We ran LAK on r2SCAN geometries on an O atom (bonded to 2 In and 1 Zn; 3.44 Å from the defect) at interstitial H (charge -1; as H on metal; nearest metals In at 1.7 Å, Ga at 2.4 Å, In at 2.6 Å, In at 3.1 Å and In at 3.2 Å) in amorphous InGaZnO4 (remark: such values missed their lab check; a learned potential made the glass; usually not the lowest form at this charge) and found that its ¹⁷O quadrupolar coupling constant C_Q is 3.21 MHz.